DFT results

Crystal & Space group & Functional & Result \\
\hline
CaRhSn & P4/nmm & r2SCAN & Rh 4d electron count per atom (filled states) 8.6; centroid of the occupied Rh 4d PDOS (E$_F$ = 0) -2.65 eV; Sn 5s electron count per atom (filled states) 1.5; centroid of the occupied Sn 5s PDOS (E$_F$ = 0) -7.90 eV; Sn 5p electron count per atom (filled states) 3.3; centroid of the occupied Sn 5p PDOS (E$_F$ = 0) -2.80 eV \\
La$_4$P$_2$Cl$_3$ & P$\bar{3}$m1, #164 & r²SCAN+rVV10 & Cl 3p electron count per atom (filled states) 5.3; centroid of the occupied Cl 3p PDOS (E$_F$ = 0) -5.80 eV \\
Au$_6$Zn$_3$Ga & P2$_1$/m, #11 & r2SCAN & Au 5d electron count per atom (filled states) 9.7; centroid of the occupied Au 5d PDOS (E$_F$ = 0) -4.89 eV; Zn 3d electron count per atom (filled states) 10; centroid of the occupied Zn 3d PDOS (E$_F$ = 0) -7.79 eV; Ga 4s electron count per atom (filled states) 1.4; centroid of the occupied Ga 4s PDOS (E$_F$ = 0) -6.77 eV \\
NaTlSO$_4$ & P31c, #159 & r2SCAN & Tl 6s electron count per atom (filled states) 1.9; normalized first moment of the occupied Tl 6s projected density of states about the VBM -2.36 eV; Tl 6p electron count per atom (filled states) 0.5; normalized first moment of the occupied Tl 6p projected density of states about the VBM -2.93 eV; S 3p electron count per atom (filled states) 1.2; normalized first moment of the occupied S 3p projected density of states about the VBM -5.87 eV \\
SrAg$_5$Te$_4$ & Immm, #71 & r²SCAN+rVV10 & Ag 4d electron count per atom (filled states) 9.9; centroid of the occupied Ag 4d PDOS (E$_F$ = 0) -4.19 eV; Te 5s electron count per atom (filled states) 1.8; centroid of the occupied Te 5s PDOS (E$_F$ = 0) -11.24 eV; Te 5p electron count per atom (filled states) 4.9; centroid of the occupied Te 5p PDOS (E$_F$ = 0) -2.61 eV \\
Sr$_2$NiF$_6$ & P4$_2$/mnm, #136 & r²SCAN+U & Ni 3d electron count per atom (filled states) 8.1; normalized first moment of the occupied Ni 3d projected density of states about the VBM -1.36 eV; F 2p electron count per atom (filled states) 5.8; normalized first moment of the occupied F 2p projected density of states about the VBM -2.36 eV \\
Cs4As2O5 & Cm & r²SCAN+rVV10 & O 2p electron count per atom (filled states) 5.1; normalized first moment of the occupied O 2p projected density of states about the VBM -2.43 eV \\
La$_2$Rh$_4$AuSn$_3$ & P$\bar{4}$m2, #115 & r2SCAN & Au 5d electron count per atom (filled states) 9.6; centroid of the occupied Au 5d PDOS (E$_F$ = 0) -4.72 eV; Sn 5s electron count per atom (filled states) 1.3; centroid of the occupied Sn 5s PDOS (E$_F$ = 0) -7.94 eV; Sn 5p electron count per atom (filled states) 2.6; centroid of the occupied Sn 5p PDOS (E$_F$ = 0) -3.09 eV \\